HoMoO4F [P21/c]
functional: HSE06
remark: 4f levels left out
calculated Eg: 5.25 eV

Cs4CuP2Cl12 [C2/m]
functional: HSE06
calculated Eg: 2.20 eV

Rb2TlMg2Br7 [I4/mmm]
functional: r2SCAN+rVV10
calculated Eg: 4.13 eV

LaIrP [P2_13]
functional: r2SCAN
calculated Eg: 0.00 eV
experimental value: LaIrP (I41md): band gap = 0 eV (a metal, no gap)

Tl2PbTcBr8 [P2/m]
functional: r2SCAN+rVV10
calculated Eg: 1.20 eV

Rb2LiScF6 [Fm-3m]
functional: HSE06
calculated Eg: 9.39 eV

SrPdO(PO4) [C2/c]
functional: HSE06
calculated Eg: 0.00 eV

Rh5Ir6Zn [Immm]
functional: r2SCAN
calculated Eg: 0.00 eV